Computed values

When Bi₂PdRhBa in P2₁/m is calculated with r2SCAN+rVV10, the bulk modulus is 81 GPa.

When Zn₂Ni in P-62m is calculated with DFT (r2SCAN), the bulk modulus is 140 GPa.

We ran DFT (r2SCAN) on Hf₇NaSi₇Te₇ in C2/c and found that its bulk modulus is 35 GPa.

When rocksalt zirconium nitride in Fm-3m is calculated with DFT (r2SCAN), the bulk modulus is 264 GPa. As measured, it has a bulk modulus of 249 GPa (cubic rocksalt).

We ran DFT (r2SCAN) on Al₇Zn₇Pd₁₇Ta in F-43m and found that its bulk modulus is 168 GPa.

When CoTeS in Pca2₁ is calculated with DFT (r2SCAN), the bulk modulus is 80 GPa.

We ran DFT (r2SCAN) on zirconia in Pbca and found that its bulk modulus is 200 GPa. In experiments on ZrO2 (ZrO2 type, 7-coordinated, P21/c), the bulk modulus is 210 GPa.

When Sn₅Ni₂ in I4/m is calculated with DFT (r2SCAN), the bulk modulus is 81 GPa.

We ran DFT (r2SCAN) on Ga₄CoTiSi in P4/mmm and found that its bulk modulus is 124 GPa.

We ran DFT (PBEsol) on magnesium niobate in C2 and found that its bulk modulus is 94 GPa.

When Fe₃NiO₆ in P1 is calculated with r2SCAN+U, the bulk modulus is 203 GPa.

When Hf₃ScC₄ in I4/m is calculated with DFT (r2SCAN), the bulk modulus is 222 GPa.

We ran r2SCAN+rVV10 on GaHgSbTe in R3m and found that its bulk modulus is 49 GPa.

When tricalcium tungstate in R-3 is calculated with DFT (r2SCAN), the bulk modulus is 119 GPa.

When Ti₃AlSiN₆ in P2₁/m is calculated with DFT (r2SCAN), the bulk modulus is 201 GPa.

We ran DFT (r2SCAN) on ThSc₂CsAsTe₃ in R3m and found that its bulk modulus is 47 GPa.